Calculated properties

rev-vdW-DF2//r2SCAN+rVV10 gives the reaction GaBr2* + F* → Ga vacancy + GaFBr2(g) at a top Ga atom (originally bonded to 5 F) on fivefold-coordinated site on GaF$_3$(01$\bar{1}$2) (cell area 2.01 nm²) (remark: not checked against measurements; a state may be metastable) an energy cost of releasing the etch product from the surface into the gas phase of 2.79 eV.
HSE06-D3(BJ)//r2SCAN+rVV10 predicts that the reaction CaI* + F* → Ca vacancy + CaFI(g) at a top Ca atom (originally bonded to 7 F) on CaF$_2$ surface with (111) orientation (cell area 1.52 nm²) (remark: not checked against measurements) has an energy cost of releasing the etch product from the surface into the gas phase of 6.43 eV.
rev-vdW-DF2//r2SCAN+rVV10 gives the reaction Hf(acnac)3* + F* → Hf vacancy + HfF(acnac)3(g) (acnac = 4-iminopent-2-en-2-olate) at a top Hf atom (originally bonded to 6 F) on HfF$_4$ surface with (100) orientation (cell area 1.52 nm²) (remark: not checked against measurements; a state may be metastable) an energy cost of releasing the etch product from the surface into the gas phase of 2.35 eV.
RPBE//r2SCAN+rVV10 predicts that the reaction Hf(CO)* + 4 F* → HfF4(CO)(g) at the added Hf atom (originally bonded to 6 F) on HfF$_4$(100) + 1 HfF$_4$ unit (cell area 1.52 nm²) (remark: not checked against measurements) has an energy cost of releasing the etch product from the surface into the gas phase of -0.09 eV.
r2SCAN+rVV10 gives the reaction SnBr4* → Sn vacancy + SnBr4(g) at a top Sn atom (originally bonded to 6 F) on SnF$_4$ surface with (001) orientation (cell area 1.65 nm²) (remark: not checked against measurements; a state may be metastable) an energy cost of releasing the etch product from the surface into the gas phase of 1.85 eV.
RPBE//r2SCAN+rVV10 gives the reaction Zr(NMe3)2* + 4 F* → ZrF4(NMe3)2(g) at the added Zr atom (originally bonded to 6 F) on β-ZrF$_4$(100) carrying one extra ZrF$_4$ formula unit (cell area 1.54 nm²) (remark: not checked against measurements) an energy cost of releasing the etch product from the surface into the gas phase of -0.47 eV.
rev-vdW-DF2//r2SCAN+rVV10 predicts that the reaction In(tfac)3* → In vacancy + In(tfac)3(g) (tfac = trifluoroacetylacetonate) at a top In atom (originally bonded to 6 F) on InF$_3$ surface with (01$\bar{1}$2) orientation (cell area 1.17 nm²) (remark: not checked against measurements; a state may be metastable; crowded by its periodic images) has an energy cost of releasing the etch product from the surface into the gas phase of 1.92 eV.
ωB97M-V//r2SCAN+rVV10 gives the reaction Zr(OiPr)4* → Zr vacancy + Zr(OiPr)4(g) at a top Zr atom (originally bonded to 6 F; already out on the surface, 6.4 Å from its lattice site) on fluorinated m-ZrO$_2$($\bar{1}$11) with 18.0 F/nm² (surface: rebuilt, cell area: 1.33 nm²) (remark: not checked against measurements; includes a rearrangement of the surface; the surface has many rebuilt forms, and lower ones may exist; the surface is metastable, as it has a lower form) an energy cost of releasing the etch product from the surface into the gas phase of 4.33 eV.
HSE06-D3(BJ)//r2SCAN+rVV10 predicts that the reaction NiCl2(py)2* + 2 H* (on O) → Ni vacancy holding 2 H + NiCl2(py)2(g) (py = pyridine) at a top Ni atom (originally bonded to 5 O) on pristine NiO(100) surface (cell area 1.38 nm²) (remark: not checked against measurements; a structure isn't fully relaxed; another spin state is close in energy) has an energy cost of releasing the etch product from the surface into the gas phase of 2.55 eV.
rev-vdW-DF2//r2SCAN+rVV10 gives the reaction Sr(OiPr)2* → Sr vacancy + Sr(OiPr)2(g) at a top Sr atom (originally bonded to 7 F) on SrF2(111) (1.29 nm² cell) (remark: not checked against measurements) an energy cost of releasing the etch product from the surface into the gas phase of 6.19 eV.
r2SCAN+rVV10 gives the reaction Al(SCH3)3* → Al vacancy + Al(SCH3)3(g) at a top Al atom (originally bonded to 5 F) on five-coordinate site of α-AlF$_3$(01$\bar{1}$2) (cell area 1.92 nm²) (remark: not checked against measurements; a state may be metastable) an energy cost of releasing the etch product from the surface into the gas phase of 4.00 eV.
r2SCAN+rVV10 predicts that the reaction Al(CH3CN)2* + 3 F* → Al vacancy + AlF3(CH3CN)2(g) at a top Al atom (originally bonded to 3 F and 3 O) on surface-fluorinated α-Al$_2$O$_3$(0001), 10.2 F nm⁻² (surface: rebuilt, cell area: 1.37 nm²) (remark: not checked against measurements; a state may be metastable; the surface has many rebuilt forms, and lower ones may exist) has an energy cost of releasing the etch product from the surface into the gas phase of 5.90 eV.
RPBE//r2SCAN+rVV10 predicts that the reaction La(SCH3)* + 2 Cl* → La vacancy + LaCl2(SCH3)(g) at a top La atom (originally bonded to 8 Cl) on LaCl$_3$ surface with (10$\bar{1}$0) orientation (cell area 1.96 nm²) (remark: not checked against measurements) has an energy cost of releasing the etch product from the surface into the gas phase of 2.47 eV.
rev-vdW-DF2//r2SCAN+rVV10 predicts that the reaction BaCl2* → Ba vacancy + BaCl2(g) at a top Ba atom (originally bonded to 7 F) on BaF$_2$ surface with (111) orientation (cell area 1.48 nm²) (remark: not checked against measurements) has an energy cost of releasing the etch product from the surface into the gas phase of 5.54 eV.
HSE06-D3(BJ)//r2SCAN+rVV10 gives the reaction CuCl(TMEDA)* + H* (on O) → Cu vacancy holding 1 H + CuCl(TMEDA)(g) (TMEDA = tetramethylethylenediamine) at a top Cu atom (originally bonded to 1 O) on pristine Cu$_2$O(111) surface (cell area 1.24 nm²) (remark: not checked against measurements; another spin state is close in energy; its electronic state is in doubt) an energy cost of releasing the etch product from the surface into the gas phase of 3.35 eV.
RPBE//r2SCAN+rVV10 gives the reaction Hf(TMEDA)* + 4 F* → Hf vacancy + HfF4(TMEDA)(g) (TMEDA = tetramethylethylenediamine) at a top Hf atom (originally bonded to 6 F) on amorphous form of HfOF$_2$ (cell area 1.39 nm²) (remark: not checked against measurements; one site of one small amorphous model) an energy cost of releasing the etch product from the surface into the gas phase of 0.11 eV.
rev-vdW-DF2//r2SCAN+rVV10 predicts that the reaction Pd(Me2amd)* + Cl* → Pd vacancy + PdCl(Me2amd)(g) (Me2amd = N,N'-dimethylacetamidinate) at a top Pd atom (originally bonded to 4 Cl) on alpha-PdCl$_2$(110) (cell area 1.55 nm²) (remark: not checked against measurements) has an energy cost of releasing the etch product from the surface into the gas phase of 3.75 eV.
rev-vdW-DF2//r2SCAN+rVV10 gives the reaction In(NH2)* + 2 F* → In vacancy + InF2(NH2)(g) at a top In atom (originally bonded to 3 O and 3 F) on fluorinated (111)-oriented slab of bixbyite In$_2$O$_3$ with 3.4 × 10¹⁴ fluorine atoms per cm² (cell area 1.78 nm²) (remark: not checked against measurements) an energy cost of releasing the etch product from the surface into the gas phase of 5.32 eV.
rev-vdW-DF2//r2SCAN+rVV10 predicts that the reaction Ti(NMe2)3* + F* → Ti vacancy + TiF(NMe2)3(g) at a top Ti atom (originally bonded to 4 O and 2 F) on anatase TiO$_2$(101) covered with 10.3 F per nm² (cell area 1.16 nm²) (remark: not checked against measurements; a state may be metastable) has an energy cost of releasing the etch product from the surface into the gas phase of 2.47 eV.
HSE06-D3(BJ)//r2SCAN+rVV10 predicts that the reaction Si(SCH3)4* + 4 H* (on O) → Si vacancy holding 4 H + Si(SCH3)4(g) at a top Si atom (originally bonded to 4 O) on amorphous SiO2 with 1.4 free OH per nm² (1.45 nm² cell) (remark: not checked against measurements; a state may be metastable; another Si also takes a fifth neighbour, which the equation doesn't show; one patch of a glass that a learned potential made; the site is in a strained three-membered ring; the surface is metastable, as it has a lower form) has an energy cost of releasing the etch product from the surface into the gas phase of 1.26 eV.
RPBE//r2SCAN+rVV10 gives the reaction Mg(Me2amd)2* → Mg vacancy + Mg(Me2amd)2(g) (Me2amd = N,N'-dimethylacetamidinate) at a top Mg atom (originally bonded to 5 F) on MgF$_2$ surface with (110) orientation (cell area 1.58 nm²) (remark: not checked against measurements; a state may be metastable; crowded by its periodic images) an energy cost of releasing the etch product from the surface into the gas phase of 0.54 eV.
HSE06-D3(BJ)//r2SCAN+rVV10 gives the reaction Cu(DME)* + Cl* → Cu vacancy + CuCl(DME)(g) (DME = 1,2-dimethoxyethane) at a top Cu atom (originally bonded to 3 Cl) on CuCl surface with (110) orientation (cell area 1.60 nm²) (remark: not checked against measurements; the whole slab distorted, so it may not be the real surface) an energy cost of releasing the etch product from the surface into the gas phase of 2.33 eV.
RPBE//r2SCAN+rVV10 predicts that the reaction Y(HCOO)3* → Y vacancy + Y(HCOO)3(g) at a top Y atom (originally bonded to 8 F) on YF3(010) (1.66 nm² cell) (remark: not checked against measurements; a state may be metastable) has an energy cost of releasing the etch product from the surface into the gas phase of 2.21 eV.
r2SCAN+rVV10 gives the reaction Hf(en)* + 4 F* → Hf vacancy + HfF4(en)(g) (en = ethylenediamine) at a top Hf atom (originally bonded to 6 F; already out on the surface, 6.3 Å from its lattice site) on fluorinated m-HfO$_2$($\bar{1}$11) with 18.3 F/nm² (surface: rebuilt, cell area: 1.31 nm²) (remark: not checked against measurements; includes a rearrangement of the surface; the surface has many rebuilt forms, and lower ones may exist; the surface is metastable, as it has a lower form) an energy cost of releasing the etch product from the surface into the gas phase of 3.69 eV.